First-principles data

With LDA+U, by the generalised Bloch theorem, we obtain for LiCu2O2 [Pnma] a spin-spiral energy gain over the lowest collinear state from the generalized Bloch theorem of 2.0 meV per magnetic atom.

Calculations on CoIr [I41/amd] with LDA, by the generalised Bloch theorem yield a spin-spiral energy gain over the lowest collinear state from the generalized Bloch theorem of 0.0 meV per magnetic atom.

With LDA, by the generalised Bloch theorem, we obtain for Mn2CoGe [I-4m2] a spin-spiral energy gain over the lowest collinear state from the generalized Bloch theorem of 4.2 meV per magnetic atom and a pitch length of the magnetic spiral calculated with the generalized Bloch theorem of 18 Å.

With LDA+U, by the generalised Bloch theorem, we obtain for Sr6ZrTi3Tc2O18 [C2/m] a spin-spiral energy gain over the lowest collinear state from the generalized Bloch theorem of 2.8 meV per magnetic atom and a pitch length of the magnetic spiral calculated with the generalized Bloch theorem of 20 Å.